At the rSCAN level, L12 FeNi3 (remark: doubtful: it includes the strain energy of another functional's geometry) shows a mixing energy relative to Fe and Ni in the Fm-3m structure of -224.2 meV per atom. At the MEAM (force field) level, L12 Fe3Ni [Pm-3m] shows a mixing energy relative to Fe and Ni in the Fm-3m structure of -11.07 meV per atom.